DFT results

We ran DFT-r2SCAN on MgLaNi2Al2 intermetallic (P-3m1) and found that its energy of formation is -0.43 eV/atom.
When MnLi2SiTe4 (I-42m) is calculated with DFT-PBEsol, the energy of formation is -0.34 eV/atom.
We ran DFT-HSE06 on Hf3ZrC2Te2 (P3m1) and found that its energy of formation is -1.00 eV/atom.
When Ba3GeSe4 (P4/mmm) is calculated with DFT-PBEsol, the energy of formation is -1.49 eV/atom.
In the lab, CuMoO4 (P-1) shows a formation enthalpy of -226.6 kcal/mol. When CuMoO4 (Cmcm) is calculated with WC (remark: doubtful: it includes the strain energy of another functional's geometry), the energy of formation is -1.52 eV/atom.
When barium ruthenium platinum oxide (BaRuPtO6) (P-31m) is calculated with DFT-r2SCAN, the energy of formation is -1.40 eV/atom.
We ran MACE-MPA-0 (machine-learned potential) on BaIrRhO6 (P312) and found that its energy of formation is -1.43 eV/atom.
We ran PET-OMat-S (machine-learned potential) on PdCoAuIn intermetallic (Pmmm) and found that its energy of formation is -0.09 eV/atom.
When IrSn (Cmcm) is calculated with RPA@r2SCAN, the energy of formation is -0.29 eV/atom.
We ran DFT-r2SCAN on Co3Al4 intermetallic (I4/mmm) and found that its energy of formation is -0.34 eV/atom.
We ran PET-OMAD-S (machine-learned potential) on MoW3SSe7 (P3m1) (remark: doubtful: it includes the strain energy of another functional's geometry) and found that its energy of formation is -0.66 eV/atom.
We ran BLYP on AgCuS (copper silver sulfide) (Cmcm) (remark: doubtful: it includes the strain energy of another functional's geometry) and found that its energy of formation is -0.11 eV/atom.
When Ag2ZnSnS4 (I-42m) is calculated with DFT-r2SCAN, the energy of formation is -0.48 eV/atom.
When Ga6P4SbAs (C222) is calculated with PBEsol+D3(BJ) (remark: doubtful: it includes the strain energy of another functional's geometry), the energy of formation is -0.26 eV/atom.
We ran DFT-r2SCAN on CaBiS2Br (C2/m) and found that its energy of formation is -1.44 eV/atom.
We ran DFT-HSE06 on BaSrSn4 (P2/m) (remark: doubtful: it includes the strain energy of another functional's geometry) and found that its energy of formation is -0.59 eV/atom.
Experimentally, Y2Zr2O7 (Fm-3m) has a formation enthalpy of -985.18 kcal/mol (298 K). When Y2Zr2O7 (yttrium zirconate) (C2/m) is calculated with DFT-r2SCAN, the energy of formation is -3.77 eV/atom.
We ran DFT-PBEsol on CoPd2Cu4 intermetallic (R3m) and found that its energy of formation is 0.03 eV/atom.
When IrTl2SbO8 (Cmmm) is calculated with DFT-r2SCAN, the energy of formation is -1.00 eV/atom.
When Rb2TaBr2I4 (I4/mmm) is calculated with DFT-r2SCAN, the energy of formation is -1.34 eV/atom.
When MnRh4CuGa2 intermetallic (P4/mmm) is calculated with SCAN (remark: doubtful: it includes the strain energy of another functional's geometry), the energy of formation is -0.53 eV/atom.
When CuNi2In intermetallic (I-4m2) is calculated with DFT-r2SCAN, the energy of formation is -0.02 eV/atom.
We ran DFT (LDA) on niobium boride (Nb3B2) (P4/mbm) (remark: doubtful: it includes the strain energy of another functional's geometry) and found that its energy of formation is -0.68 eV/atom.
We ran PET-OMat-S (machine-learned potential) on V5W4 intermetallic (P-3m1) and found that its energy of formation is -0.07 eV/atom.
We ran PET-MAD-S 1.6 (machine-learned potential) on Ge6SiC (P3m1) and found that its energy of formation is 0.32 eV/atom.
We ran DFT-HSE06 on Sr2MgBi2 intermetallic (Cmc21) (remark: doubtful: it includes the strain energy of another functional's geometry) and found that its energy of formation is -0.92 eV/atom.
We ran PET-OMat-S (machine-learned potential) on NbSn intermetallic (P213) and found that its energy of formation is -0.09 eV/atom.
When FePt6Cu intermetallic (P4/mmm) is calculated with DFT-HSE06 (remark: doubtful), the energy of formation is -0.32 eV/atom.
When W2MoSiC4 (P3m1) (P3m1 ordering, 30% unlike pairs) is calculated with DFT-PBEsol, the energy of formation is 0.39 eV/atom.
We ran DFT-r2SCAN on lead zinc sulfide (Pb3ZnS4) (P4/mmm) and found that its energy of formation is -0.58 eV/atom.
We ran DFT-PBEsol on V5Ru4Ni intermetallic (P4/mmm) and found that its energy of formation is -0.19 eV/atom.
When yavapaiite-type BaZrP2O8 is calculated with DFT-r2SCAN, the energy of formation is -3.14 eV/atom.